First-principles data

Compound, Symmetry, System, Method, Remark, Overall reaction energy per atom removed [eV]
"surface-fluorinated α-Al2O3(0001), 10.2 F nm⁻²", -, "reaction Al* + 3 F* + 3 SiCl4(g) → Al vacancy + AlCl3(g) + 3 SiFCl3(g) at a top Al atom (originally bonded to 3 F and 3 O), rebuilt surface, 1.37 nm² simulation cell", rev-vdW-DF2//r²SCAN+rVV10, "r2SCAN+rVV10 missed its lab check on which materials etch; the starting site has a lower form; the surface has many rebuilt forms, and lower ones may exist", 3.31
α-AlF3(01-12) with one added AlF3 unit, -, "reaction Al* + 3 F* + 2 HBr(g) → AlFBr2(g) + 2 HF(g) at the added Al atom (originally bonded to 5 F), 1.92 nm² cell", RPBE//r²SCAN+rVV10, r2SCAN+rVV10 missed its lab check on which materials etch, 2.20
bulk HfF4 crystal, C2/c, etch reaction HfF4(s) + 3 HCl(g) → HfFCl3(g) + 3 HF(g), ωB97M-V//r²SCAN+rVV10, only r2SCAN+rVV10 has a lab check's verdict, 3.33
β-ZrF4(-111), -, "reaction Zr* + 4 F* + SiCl4(g) → Zr vacancy + ZrF3Cl(g) + SiFCl3(g) at a top Zr atom (originally bonded to 6 F), 1.80 nm² cell", HSE06-D3(BJ)//r²SCAN+rVV10, r2SCAN+rVV10 missed its lab check on which materials etch, 2.13